crystal; space group; case; theory; remark; surface energy [J/m2]; experiment
GeSiO4; P21/c; (010) surface, 4.4 Å film; SevenNet-0 (machine-learned potential); -; 0.78; -
orthorhombic intermetallic TiTaAl4(010) surface; Amm2, no. 38; 5.9 Å thick film; PBE; doubtful: it includes the strain energy of another functional's geometry; 1.87; -
monoclinic intermetallic Li2Au3Sn(010) surface; C2/m, no. 12; 8.4 Å thick film; SevenNet-0 (machine-learned potential); -; 0.54; -
monoclinic PdTeSe(010) surface; P21/c, no. 14; 6.4 Å thick film; PBE; -; 0.28; -
orthorhombic magnesium silicon nitride(010) surface; -; 16.2 Å thick film; LDA; doubtful: it includes the strain energy of another functional's geometry; 2.24; -
NaCl-type silver monochloride(001) surface; -; 8.2 Å thick film; WC; doubtful: it includes the strain energy of another functional's geometry; 0.20; -
orthorhombic intermetallic Ni2InBi(100) surface; Pmn21, no. 31; 4.0 Å thick film; PW91; doubtful: it includes the strain energy of another functional's geometry; 0.76; -
tetragonal ordered Mg0.75Zn0.25O(110) surface; P4/mmm, no. 123; 8.5 Å thick film; PBE; -; 0.80; -
delta-AuSn(11-20) surface; P63/mmc, no. 194; 6.5 Å thick film; PBE; doubtful: it includes the strain energy of another functional's geometry; 0.63; -
γ''-iron mononitride(110) surface; -; 10.3 Å thick film; r2SCAN; doubtful; 1.83; -
trigonal ordered InP0.5Sb0.5(11-20) surface; P3m1, no. 156; 6.6 Å thick film; PBEsol; -; 0.45; -
rhombohedral sodium metaniobate (NaNbO3); R3c, no. 161; (11-20) surface plane, 11.0 Å thick film; PET-MAD-S 1.6 (machine-learned potential); -; 0.99; -
PtPdSi2; Pmn21; (010) surface, 16.7 Å film; RPBE; doubtful: it includes the strain energy of another functional's geometry; 1.29; -
C54 TiSi2; Fddd; (110) surface, 8.2 Å film; r2SCAN+D3(BJ); -; 2.74; -
orthorhombic CsCuCl2Br(100) surface; Cmcm, no. 63; 7.2 Å thick film; PET-OMat-S (machine-learned potential); -; 0.11; -
trigonal ordered Cd0.5Zn0.5S(11-20) surface; P3m1, no. 156; 5.9 Å thick film; PET-OMAD-S (machine-learned potential); -; 0.40; -
trigonal intermetallic PdInSn(11-20) surface; P3m1, no. 156; 6.8 Å thick film; r2SCAN; doubtful: it includes the strain energy of another functional's geometry; 0.66; -
PbSn2SSe2; P-3m1; (10-10) surface, 3.6 Å film; PBE; -; 0.43; -
rhombohedral ordered InP0.4As0.6(11-20) surface; R3m, no. 160; 6.4 Å thick film; MACE-MPA-0+D3(BJ) (machine-learned potential); -; 0.71; -
baddeleyite-type hafnium dioxide(010) surface; -; 10.3 Å thick film; rSCAN; doubtful: it includes the strain energy of another functional's geometry; 2.95; -
trigonal Ir2AlSi2 (iridium aluminum silicide); P-3m1, no. 164; (10-10) surface plane, 3.6 Å thick film; PET-OMat-S (machine-learned potential); -; 1.83; -
beta-trisilicon tetranitride(0001) surface; P63/m, no. 176; 5.9 Å thick film; RPBE; doubtful: it includes the strain energy of another functional's geometry; 2.35; Si3N4 (phase not stated): mean surface energy 1.8 J/m² (clean powder surface)
rhombohedral ordered AlAs0.5Sb0.5(11-20) surface; R3m, no. 160; 14.6 Å thick film; PBEsol; doubtful: it includes the strain energy of another functional's geometry; 0.63; -
tetragonal CoNiSi4 (cobalt nickel silicide); P4/mmm, no. 123; (101) surface plane, 9.2 Å thick film; PBEsol; -; 1.52; -
tetragonal intermetallic RuCoAl2(110) surface; P4/mmm, no. 123; 4.1 Å thick film; r2SCAN; doubtful: it includes the strain energy of another functional's geometry; 2.34; -
tetragonal intermetallic Ca2Au2Pb(100) surface; P4/mbm, no. 127; 4.0 Å thick film; LDA; doubtful: it includes the strain energy of another functional's geometry; 1.00; -
orthorhombic TiNbSi4 (titanium niobium silicide); F222, no. 22; (110) surface plane, 8.3 Å thick film; PBE; doubtful: it includes the strain energy of another functional's geometry; 2.37; -
orthorhombic lithium gallium disulfide (LiGaS2); Pna21, no. 33; (100) surface plane, 13.1 Å thick film; MACE-MPA-0 (machine-learned potential); -; 0.48; -
trigonal Ga5AlN6 (gallium aluminum nitride); P31m, no. 157; (10-10) surface plane, 9.6 Å thick film; r2SCAN; doubtful: it includes the strain energy of another functional's geometry; 1.91; -
Au3Cd; Pm-3m; (111) surface, 4.9 Å film; PET-MAD-S 1.6 (machine-learned potential); -; 0.74; -
monoclinic GaAlO3; C2/m; (100) surface, 17.3 Å film; MACE-MPA-0 (machine-learned potential); -; 0.63; -
trigonal YAl2N3 (yttrium aluminum nitride); P-3m1, no. 164; (10-10) surface plane, 13.4 Å thick film; PBE; -; 1.94; -